Calculated properties

| formula | space group | system | method | remark | result |
|---|---|---|---|---|---|
| TiAl (titanium aluminide) | P4/mmm | bromine trapped by the aluminum vacancy, 8 Ti and 4 Al around the bromine atom | DFT-r2SCAN | run without spin, though r2SCAN would give the crystal moments | partial charge on bromine from Bader analysis -1.04 e; Bader atomic volume of bromine 22.6 Å3 |
| amorphous oxide with a metal composition of In:Ga:Zn = 1:4:1 | - | O atom (bonded to 1 In, 1 Ga and 1 Zn; 3.26 Å from the defect) at an O vacancy holding one H (charge -1; as H on metal; the missing O was bonded to 1 In, 2 Ga and 1 Zn; nearest metals Zn at 2.1 Å, In at 2.2 Å, Ga at 2.2 Å, Ga at 2.8 Å and Zn at 3.1 Å) | LAK on r²SCAN geometries | such values missed their lab check; a learned potential made the glass; it may ionize in a larger cell; metals trap two of the electrons, and in HSE06 such forms are almost never as stable as charge +1 | electric quadrupole coupling constant C_Q of the O-17 nucleus 4.04 MHz |
| Si_W with an adjacent S vacancy in freestanding single-layer 2H-WS2 | - | - | dielectric-dependent range-separated hybrid r²SCAN | such values missed their lab check | donor level (+/0) above E_v 0.56 eV; donor level (+/0) below E_c 2.37 eV; absolute (+1/0) transition level (vacuum level = 0) -5.87 eV; acceptor level (0/-) above E_v 1.87 eV; acceptor level (0/-) below E_c 1.06 eV; absolute (0/-1) transition level (vacuum level = 0) -4.56 eV |
| β-Si3N4(0001) with respective NH2 and NH surface densities of 6.0 and 6.0 nm⁻² | - | reaction Ta-N-H* + Ti(NMe2)4 → Ta-N-Ti(NMe2)3* + HNMe2 (next cycle's ligand exchange; following N-H* + TaCl5 → N-TaCl4* + HCl and then N-TaCl4* + NH3 → N-TaCl3(NH2)* + HCl and then N-TaCl3(NH2)* + NH3 → N-TaCl2(NH2)2* + HCl and then N-TaCl2(NH2)2* + NH3 → N-TaCl(NH2)3* + HCl and then N-TaCl(NH2)3* + NH3 → N-Ta(NH2)4* + HCl; the grafted Ta is bonded to one NH of the surface), A_cell = 1.50 nm² | r²SCAN+rVV10 | - | ΔZPE_ads (pre-reaction state) 0.00 eV |
| C in a subsurface interstice of ferromagnetic Co(0001) | - | areal carbon concentration 2.1 nm⁻², lowest-energy configuration with the atom 2.15–4.3 Å below the surface | RPBE on rescaled rev-vdW-DF2 geometries | the same calculation in rev-vdW-DF2 missed its lab check on pure metals | E_abs(C) relative to gas-phase CH4 minus 2 H2 (negative = energetically favorable) 2.32 eV; ΔE vs. C(ads) 0.05 eV |
| amorphous In-Ga-Zn oxide (In:Ga:Zn = 3:2:1) | - | In atom (bonded to 7 O; to 6 O without the defect; 2.75 Å from the defect) at interstitial H (charge -1; as a hydroxyl; nearest metals Ga at 2.6 Å, Ga at 2.6 Å, In at 2.6 Å, Ga at 2.6 Å and In at 2.7 Å) | HSE06 on r²SCAN geometries | such values missed their lab check, which had only other elements; a learned potential made the glass; it may ionize in a larger cell; metals trap two of the electrons, and in HSE06 such forms are almost never as stable as charge +1 | ¹¹⁵In quadrupolar coupling constant C_Q -158 MHz |
| amorphous oxide with a metal composition of In:Ga:Zn = 1:1:4 | - | Zn atom (neighbours O at 1.94 and 1.95 Å; H at 1.75 Å; nearest metal Zn at 2.67 Å; 1.56 Å from the defect) at an O vacancy holding one H (charge -1; as H on metal; the missing O was bonded to 1 In and 2 Zn; nearest metals Zn at 1.6 Å, Zn at 1.8 Å, In at 1.8 Å, In at 2.8 Å and Zn at 2.8 Å) | HSE06 on r²SCAN geometries | such values missed their lab check; a learned potential made the glass; metals trap two of the electrons, and in HSE06 such forms are almost never as stable as charge +1 | C_Q(⁶⁷Zn) 24.6 MHz; quadrupole asymmetry parameter η 0.41 |
| interstitial H near the Al2SiO5/GaN(0001) interface | - | a-Al2SiO5 on N-face GaN(000-1), interface 2, 2.8 Å into the a-Al2SiO5, 1 O neighbours for q = +1, 1 Al for q = -1 | TASK | one site in one model; one charge is only metastable; the same calculation in HSE06 missed its lab check | Fermi level position above the GaN VBM where the stable charge state changes between +1 and 0 4.40 eV |
| TiB2 (titanium diboride) | P6/mmm | Bi_Ti defect | DFT-r2SCAN | not checked against measurements; may not be converged with the cell's size | solution energy of Bi relative to bulk Bi and bulk Ti 11.11 eV |
| α-cristobalite SiO2(101) with 4.9 single silanols per nm² | - | Br atom (bonded to Ga; accepting an H bond from O; one of 3 alike) of intact adsorbed GaBr3, coverage 0.61 per nm² | r²SCAN ΔSCF on r²SCAN+rVV10 geometries | not checked against measurements | Br 3d5/2 binding energy shift relative to Br bonded to Ga in gas-phase GaBr3 -1.16 eV; initial-state component of the Br 3d5/2 binding energy shift with respect to Br bound to Ga in gaseous GaBr3 -0.56 eV; final-state component ΔE_final of the Br 3d5/2 shift from Br bonded to Ga in GaBr3 gas -0.60 eV |
| 4H-SiC(0001), with one H on each top Si atom, after replacing 12.2 H per nm² by I | - | reaction H(surface) + HI(g) → I(surface) + H2(g), 0.98 nm² cell | RPBE//r²SCAN+rVV10 | r2SCAN+rVV10 missed its lab check on metals; a rebuilt layer, which a real surface needn't reach; on the hexagonally stacked one of this polytype's two terraces | coverage-averaged reaction energy, 0 → this coverage 1.08 eV; incremental reaction energy, averaged from 9.2 per nm² up to this coverage 2.76 eV |
| product complex of the gas-phase abstraction Pt(CH3)2(cod) + O → Pt(cyclo[CH2CH2CHCHCH2CHCHCH])(CH3)2 + OH | - | triplet; cod: 1,5-cyclooctadiene | PBE0-D3(BJ)//ωB97X-D3(BJ) | not checked against measurements | enthalpy change from the free reactants at 298 K -134.7 kJ/mol |
| Si-O bond cleavage in Si(OH)F2-OH by H2F3⁻ in aqueous solution | - | 3 additional explicit water molecules, 1 M etchant, associative pathway, not the lowest path found | LC-ωPBE-D3(BJ)/SMD//B3LYP-D4 | this method missed its lab check | Gibbs free energy barrier at 25 °C (largest rise from the reactants or any preceding minimum) 34.8 kJ/mol |
| the gas-phase protolysis WBr4Cl + HCl → WBr3Cl2 + HBr | - | - | ωB97X-D3(BJ) | - | 298 K reaction entropy at 1 bar 8.1 J/(mol K); vibrational zero-point term in Δ_rH -0.6 kJ/mol |
| gas-phase dissociative electron attachment e⁻ + Hf(NHMe)(NMe2)3 → Hf(NMe2)3 + NHMe⁻ | - | - | PBE0-D3(BJ)//ωB97X-D3(BJ) | not checked against measurements | reaction threshold energy from thermochemistry at 0 K 3.88 eV |
| amorphous In-Ga-Zn oxide (In:Ga:Zn = 1:3:2) | - | O atom (bonded to 1 In, 1 Ga and 2 Zn; 2.79 Å from the defect) at an O vacancy with one H 2.1 Å away (charge -1; as H on metal; the missing O was bonded to 1 In, 1 Ga and 1 Zn; the metals nearest to the vacant site are Zn at 1.5 Å, Ga at 1.6 Å, In at 2.4 Å, Ga at 3.1 Å and Zn at 3.3 Å) | HSE06 on r²SCAN geometries | such values missed their lab check; a learned potential made the glass; the structure isn't a minimum in HSE06; metals trap two of the electrons, and in HSE06 such forms are almost never as stable as charge +1 | electric quadrupole coupling constant C_Q of the O-17 nucleus 1.57 MHz |